Ba3MnU2S9 (P-3m1); r²SCAN+rVV10; electron density of states mass: 2.8 m_e; effective density of conduction states at 300 K: 1.2e+20 per cm³; distance to the next conduction band of its spin: 0.15 eV; hole mass: 19 m_e; hole density of states mass: 16 m_e; effective density of valence states at 300 K: 1.6e+21 per cm³
cesium cadmium neptunium selenide (Cs2CdNp2Se6) (C2/m, no. 12); r²SCAN+rVV10; electron density of states mass: 13 m_e; effective density of conduction states at 300 K: 1.2e+21 per cm³; distance to the next conduction band of its spin: 0.00 eV; hole mass: 3.2 m_e; hole density of states mass: 6.0 m_e; effective density of valence states at 300 K: 3.6e+20 per cm³
CaMnGe (P4/nmm); r²SCAN; electron density of states mass: 0.77 m_e; effective density of conduction states at 300 K: 1.7e+19 per cm³; distance to the next conduction band of its spin: 0.00 eV; hole mass: 0.40 m_e; hole density of states mass: 1.4 m_e; effective density of valence states at 300 K: 4e+19 per cm³
S2SeSr3 (P-3m1, no. 164); r²SCAN+rVV10; electron density of states mass: 1.0 m_e; effective density of conduction states at 300 K: 2.5e+19 per cm³; distance to the next conduction band: 1.65 eV; hole mass: 0.97 m_e; hole density of states mass: 1.5 m_e; effective density of valence states at 300 K: 4.8e+19 per cm³
Ca2CeHfAs4 (P2/m); r²SCAN; electron density of states mass: 1.1 m_e; effective density of conduction states at 300 K: 2.8e+19 per cm³; distance to the next conduction band: 0.00 eV; hole mass: 0.68 m_e; hole density of states mass: 0.96 m_e; effective density of valence states at 300 K: 2.4e+19 per cm³
Pb3Zn3WO6(PO4)2 (P321); r²SCAN; electron density of states mass: 4.4 m_e; effective density of conduction states at 300 K: 2.4e+20 per cm³; distance to the next conduction band: 0.20 eV; hole mass: 7.3 m_e; hole density of states mass: 14 m_e; effective density of valence states at 300 K: 1.3e+21 per cm³
AsP2RbZn4 (P4/mmm, no. 123); r²SCAN; electron density of states mass: 0.53 m_e; effective density of conduction states at 300 K: 9.6e+18 per cm³; distance to the next conduction band: 1.03 eV; hole mass: 0.57 m_e; hole density of states mass: 2.6 m_e; effective density of valence states at 300 K: 1e+20 per cm³
La2CuInS5 (Cmc21); r²SCAN; electron density of states mass: 0.36 m_e; effective density of conduction states at 300 K: 5.5e+18 per cm³; distance to the next conduction band: 0.38 eV; hole mass: 0.90 m_e; hole density of states mass: 1.6 m_e; effective density of valence states at 300 K: 5.1e+19 per cm³
sodium silver technetium oxide (NaAgTc2O8) (P-3m1, no. 164); r²SCAN; electron density of states mass: 9.4 m_e; effective density of conduction states at 300 K: 7.3e+20 per cm³; distance to the next conduction band: 0.00 eV; hole mass: 9.0 m_e; hole density of states mass: 16 m_e; effective density of valence states at 300 K: 1.6e+21 per cm³
BrCl4I3K8 (R-3m, no. 166); r²SCAN+rVV10; electron density of states mass: 0.40 m_e; effective density of conduction states at 300 K: 6.5e+18 per cm³; distance to the next conduction band: 0.94 eV; hole mass: 3.3 m_e; hole density of states mass: 6.3 m_e; effective density of valence states at 300 K: 4e+20 per cm³
Cl8H2PuRb (P-1, no. 2); r²SCAN+rVV10; electron density of states mass: 22 m_e; effective density of conduction states at 300 K: 2.6e+21 per cm³; distance to the next conduction band of its spin: 0.19 eV; distance to the conduction bottom of the other spin: 0.55 eV; hole mass: 5.6 m_e; hole mass within layers: 7.7 m_e
O6SiTeZn (P-31c, no. 163); r²SCAN; electron density of states mass: 0.37 m_e; effective density of conduction states at 300 K: 5.6e+18 per cm³; distance to the next conduction band: 1.05 eV; hole mass: 4.6 m_e; hole density of states mass: 15 m_e; effective density of valence states at 300 K: 1.4e+21 per cm³
potassium strontium bromide (K4SrBr6) (R-3c, no. 167); r²SCAN+rVV10; electron density of states mass: 0.38 m_e; effective density of conduction states at 300 K: 5.8e+18 per cm³; distance to the next conduction band: 1.19 eV; hole mass: 7.2 m_e; hole density of states mass: 15 m_e; effective density of valence states at 300 K: 1.4e+21 per cm³
C4H10N8NiS2 (C2/c, no. 15); r²SCAN+rVV10; electron density of states mass: 8.9 m_e; effective density of conduction states at 300 K: 6.7e+20 per cm³; distance to the next conduction band: 0.00 eV; hole mass: 19 m_e; hole density of states mass: 14 m_e; effective density of valence states at 300 K: 1.3e+21 per cm³
RbErTe4 (P4/nbm); r²SCAN+rVV10; electron density of states mass: 2.7 m_e; effective density of conduction states at 300 K: 1.1e+20 per cm³; distance to the next conduction band: 0.00 eV; hole mass: 0.38 m_e; hole density of states mass: 0.88 m_e; effective density of valence states at 300 K: 2.1e+19 per cm³
Ba2O6SbYb (Fm-3m, no. 225); r²SCAN; electron density of states mass: 5.0 m_e; effective density of conduction states at 300 K: 2.8e+20 per cm³; distance to the next conduction band of its spin: 3.75 eV; distance to the conduction bottom of the other spin: 3.21 eV; hole mass: 3.2 m_e; hole density of states mass: 4.5 m_e
radium cadmium phosphide (RaCd2P2) (P-3m1, no. 164); r²SCAN+rVV10; electron density of states mass: 0.11 m_e; effective density of conduction states at 300 K: 9.1e+17 per cm³; distance to the next conduction band: 0.20 eV; hole mass: 0.45 m_e; hole density of states mass: 0.90 m_e; effective density of valence states at 300 K: 2.2e+19 per cm³
cesium holmium erbium telluride (Cs3HoEr2Te6) (C2/m, no. 12); r²SCAN+rVV10; electron density of states mass: 1.2 m_e; effective density of conduction states at 300 K: 3.1e+19 per cm³; distance to the next conduction band: 0.30 eV; hole mass: 0.52 m_e; hole density of states mass: 1.1 m_e; effective density of valence states at 300 K: 2.8e+19 per cm³
rubidium thallium holmium fluoride (Rb2TlHoF6) (I4/m, no. 87); r²SCAN; electron density of states mass: 2.5 m_e; effective density of conduction states at 300 K: 9.6e+19 per cm³; distance to the next conduction band: 0.74 eV; hole mass: 1.6 m_e; hole density of states mass: 3.7 m_e; effective density of valence states at 300 K: 1.8e+20 per cm³
thortveitite-type As2Cd2O7 (C2/m, no. 12); r²SCAN; electron density of states mass: 0.31 m_e; effective density of conduction states at 300 K: 4.3e+18 per cm³; distance to the next conduction band: 4.33 eV; hole mass: 1.7 m_e; hole density of states mass: 2.8 m_e; effective density of valence states at 300 K: 1.2e+20 per cm³
rubidium potassium barium bromide (RbKBa2Br6) (R3, no. 146); r²SCAN+rVV10; electron density of states mass: 0.42 m_e; effective density of conduction states at 300 K: 6.8e+18 per cm³; distance to the next conduction band: 0.99 eV; hole mass: 12 m_e; hole density of states mass: 9.4 m_e; effective density of valence states at 300 K: 7.2e+20 per cm³
Na3LiNiTeO6 (C2); r²SCAN+U; electron density of states mass: 0.47 m_e; effective density of conduction states at 300 K: 8.1e+18 per cm³; distance to the next conduction band of its spin: 1.03 eV; hole mass: 20 m_e; hole density of states mass: 12 m_e; effective density of valence states at 300 K: 1e+21 per cm³
tetragonal ErLiO2; r²SCAN; electron density of states mass: 0.47 m_e; effective density of conduction states at 300 K: 8.1e+18 per cm³; distance to the next conduction band: 0.43 eV; hole mass: 0.90 m_e; hole density of states mass: 6.9 m_e; effective density of valence states at 300 K: 4.5e+20 per cm³
gadolinium ruthenium oxide (Gd2RuO6) (C2/c, no. 15); r²SCAN; electron density of states mass: 9.2 m_e; effective density of conduction states at 300 K: 7e+20 per cm³; distance to the next conduction band of its spin: 0.02 eV; hole mass: 37 m_e; hole density of states mass: 13 m_e; effective density of valence states at 300 K: 1.2e+21 per cm³
CO7SiY2 (P-1, no. 2); r²SCAN; electron density of states mass: 8.4 m_e; effective density of conduction states at 300 K: 6.1e+20 per cm³; distance to the next conduction band: 0.07 eV; hole mass: 6.4 m_e; hole density of states mass: 9.0 m_e; effective density of valence states at 300 K: 6.7e+20 per cm³
O6SbTiTl (P312, no. 149); r²SCAN; electron density of states mass: 0.31 m_e; effective density of conduction states at 300 K: 4.4e+18 per cm³; distance to the next conduction band: 1.42 eV; hole mass: 3.8 m_e; hole density of states mass: 18 m_e; effective density of valence states at 300 K: 1.9e+21 per cm³
CaAgP (F-43m); r²SCAN; electron density of states mass: 0.14 m_e; effective density of conduction states at 300 K: 1.3e+18 per cm³; distance to the next conduction band: 3.49 eV; hole mass: 0.90 m_e; hole density of states mass: 2.8 m_e; effective density of valence states at 300 K: 1.2e+20 per cm³
Li2CrVS4 (C2/m); r²SCAN; electron density of states mass: 4.9 m_e; effective density of conduction states at 300 K: 2.7e+20 per cm³; distance to the next conduction band of its spin: 0.29 eV; hole mass: 2.4 m_e; hole density of states mass: 5.1 m_e; effective density of valence states at 300 K: 2.9e+20 per cm³
potassium nickel cobalt chloride (KNiCoCl6) (P312, no. 149); r²SCAN+U+rVV10; electron density of states mass: 19 m_e; effective density of conduction states at 300 K: 2e+21 per cm³; distance to the next conduction band of its spin: 0.02 eV; distance to the conduction bottom of the other spin: 0.00 eV; hole mass: 6.8 m_e; hole density of states mass: 8.7 m_e
sodium tungsten hydride (Na3WH8) (I-42m, no. 121); r²SCAN; electron density of states mass: 7.4 m_e; effective density of conduction states at 300 K: 5e+20 per cm³; distance to the next conduction band of its spin: 1.93 eV; hole mass: 11 m_e; hole density of states mass: 8.8 m_e; effective density of valence states at 300 K: 6.6e+20 per cm³
AsKO5Pu (C2/c, no. 15); r²SCAN; electron density of states mass: 8.8 m_e; effective density of conduction states at 300 K: 6.5e+20 per cm³; distance to the next conduction band of its spin: 0.14 eV; distance to the conduction bottom of the other spin: 1.38 eV; hole mass: 6.0 m_e; hole density of states mass: 11 m_e
rubidium palladium fluoride (Rb2PdF5) (P4/mmm, no. 123); r²SCAN; electron density of states mass: 7.2 m_e; effective density of conduction states at 300 K: 4.9e+20 per cm³; distance to the next conduction band of its spin: 0.00 eV; hole mass: 0.52 m_e; hole density of states mass: 6.5 m_e; effective density of valence states at 300 K: 4.2e+20 per cm³